Calculations on an O atom (of a hydroxyl; neighbours In at 2.06 Å (which has 4 O), In at 2.30 Å (5 O); H at 0.968 Å; 0.97 Å from the defect) at interstitial H (charge +1; as a hydroxyl; nearest metals In at 2.6 Å, In at 2.6 Å, Zn at 3.7 Å, Zn at 3.7 Å and Zn at 3.8 Å) in amorphous InGaZnO4 of low density (4.75 g/cm³) with LAK ΔSCF on r2SCAN geometries (remark: a learned potential made the glass; without the cell's charged background, about 0.2 eV higher per unit of positive charge) yield a core-level O 1s binding-energy shift (relative to its element's mean in the defect-free film) of 1.63 eV.